First-principles data

rutile TiO2, (101) film strained 50% of the way to the lattice of RuO2, space group P21/c, the ideal rutile cell's axes, single domain at 0 K and fixed strain by DFT-LDA (remark: the same calculation in r2SCAN+rVV10 missed its lab check; functionals disagree over twofold along one direction; undoped rutile TiO2 comes out much too soft) => smallest principal component of the static permittivity tensor 153, intermediate principal static dielectric constant 184, highest principal value of the static permittivity tensor 277
perovskite SrTiO3 with 5 Zr for Ti in 8 formula units, one quasi-random cell, stress-free, space group P1, pseudocubic axes a ≤ b ≤ c, single domain at 0 K and fixed strain by r2SCAN+rVV10 with PBEsol's Born charges and ε∞ (remark: this method missed its lab check; the cell is polar, so this may be a frozen ferroelectric's response; omits the quantum motion that keeps real SrTiO3 non-polar) => smallest principal component of the static permittivity tensor 41.7, intermediate principal static dielectric constant 47.1, highest principal value of the static permittivity tensor 77.7
rutile TiO2 with 1 Al for Ti and 1 F for O in 8 formula units, lowest arrangement found, (101) film clamped to the lattice of SnO2, space group P1, the ideal rutile cell's axes, single domain at 0 K and fixed strain by r2SCAN+rVV10 with PBEsol's Born charges and ε∞ (remark: this method missed its lab check; for one orientation of the dopants; the cell is polar, so this may be a frozen ferroelectric's response; undoped rutile TiO2 comes out much too soft) => smallest principal component of the static permittivity tensor 43.9, intermediate principal static dielectric constant 68.8, highest principal value of the static permittivity tensor 120
perovskite SrTiO3 with 7 Hf for Ti in 8 formula units, one quasi-random cell, stress-free, space group P-1, pseudocubic axes a ≤ b ≤ c, single domain at 0 K and fixed strain by DFT-LDA (remark: the same calculation in r2SCAN+rVV10 missed its lab check; omits the quantum motion that keeps real SrTiO3 non-polar) => smallest principal component of the static permittivity tensor 37.7, intermediate principal static dielectric constant 39.5, highest principal value of the static permittivity tensor 48.2
Al-doped rutile TiO2 with 1 Al replacing Ti and 1 interstitial H per 8 formula units, lowest-energy configuration found, (101) film epitaxially strained to SnO2, space group P1, ideal rutile axes, single domain at 0 K and constant strain by DFT-LDA (remark: the same calculation in r2SCAN+rVV10 missed its lab check; for one orientation of the dopants; the cell is polar, so this may be a frozen ferroelectric's response; undoped rutile TiO2 comes out much too soft) => smallest principal component of the static permittivity tensor 40.7, intermediate principal static dielectric constant 62.3, highest principal value of the static permittivity tensor 139
Ruddlesden-Popper Sr3Hf2O7, (001) film at 0% biaxial strain, space group Cmc21, the ideal Ruddlesden-Popper cell's axes a ≤ b, single domain at 0 K and fixed strain by r2SCAN+rVV10 with PBEsol's Born charges and ε∞ (remark: not checked against measurements) => smallest principal component of the static permittivity tensor 16.7, intermediate principal static dielectric constant 22.7, highest principal value of the static permittivity tensor 31.9
Ruddlesden-Popper phase Sr5Ti4O13, (001) film clamped to the lattice of SrMoO3, space group Cmc21, the ideal Ruddlesden-Popper cell's axes a ≤ b, single domain at 0 K and fixed strain by DFT-LDA (remark: the same calculation in r2SCAN+rVV10 missed its lab check; the cell is polar, so this may be a frozen ferroelectric's response) => smallest principal component of the static permittivity tensor 34.5, intermediate principal static dielectric constant 94.2, highest principal value of the static permittivity tensor 138
Ruddlesden-Popper Sr4Ti3O10 with 2 La for Sr and 2 Al for Ti in 2 formula units, lowest arrangement found, stress-free, space group P1, the ideal Ruddlesden-Popper cell's axes a ≤ b, single domain at 0 K and fixed strain by DFT-LDA (remark: the same calculation in r2SCAN+rVV10 missed its lab check; functionals disagree on whether it's polar; the cell is polar, so this may be a frozen ferroelectric's response; its symmetry isn't settled) => smallest principal component of the static permittivity tensor 23.4, intermediate principal static dielectric constant 48.4, highest principal value of the static permittivity tensor 48.9
SrTiO3 (perovskite), (001) film at +3% biaxial strain, space group Ima2, pseudocubic axes a ≤ b, single domain at 0 K and fixed strain by DFT-LDA (remark: the same calculation in r2SCAN+rVV10 missed its lab check; the cell is polar, so this may be a frozen ferroelectric's response; omits the quantum motion that keeps real SrTiO3 non-polar) => smallest principal component of the static permittivity tensor 34.9, intermediate principal static dielectric constant 61.7, highest principal value of the static permittivity tensor 69.0
rutile-type TiO2 with 2 substitutional Al on the Ti sublattice and 1 vacancy on the O sublattice per 16-formula-unit cell, lowest arrangement found, (110) film at 0% biaxial strain, space group Fmm2, the ideal rutile cell's axes a ≤ b, single domain at 0 K and fixed strain by r2SCAN+rVV10 with PBEsol's Born charges and ε∞ (remark: this method missed its lab check; functionals disagree on whether it's polar; for one orientation of the dopants; the cell is polar, so this may be a frozen ferroelectric's response; undoped rutile TiO2 comes out much too soft) => smallest principal component of the static permittivity tensor 63.2, intermediate principal static dielectric constant 128, highest principal value of the static permittivity tensor 930
MgO in the rock-salt structure with Be occupying 1 of the 16 Mg sites in the cell, (001) film at -2% biaxial strain, space group Cm, pseudocubic axes a ≤ b, single domain at 0 K and fixed strain by DFT (PBEsol) (remark: the same calculation in r2SCAN+rVV10 missed its lab check; r2SCAN+rVV10 misses the rise in permittivity seen in real (Be,Mg)O films) => smallest principal component of the static permittivity tensor 9.31, intermediate principal static dielectric constant 10.2, highest principal value of the static permittivity tensor 13.0
anatase-type TiO2 with Ti-site co-doping by 2 Y and 1 Mo per 8 formula units, lowest-energy config. found, stress = 0, SG P1, ideal anatase axes, a ≤ b, single domain, const. strain, T = 0 K by DFT-LDA (remark: the same calculation in r2SCAN+rVV10 missed its lab check; the anatase cell is partly reconstructed; the cell is polar, so this may be a frozen ferroelectric's response) => smallest principal component of the static permittivity tensor 16.0, intermediate principal static dielectric constant 27.2, highest principal value of the static permittivity tensor 93.1
MgO in the rock-salt structure with Be occupying 2 of the 16 Mg sites in the cell, one quasi-random cell, (111) film at -1% biaxial strain, space group P1, pseudocubic axes a ≤ b ≤ c, single domain at 0 K and fixed strain by DFT-LDA (remark: the same calculation in r2SCAN+rVV10 missed its lab check; r2SCAN+rVV10 misses the rise in permittivity seen in real (Be,Mg)O films) => smallest principal component of the static permittivity tensor 9.04, intermediate principal static dielectric constant 10.0, highest principal value of the static permittivity tensor 10.3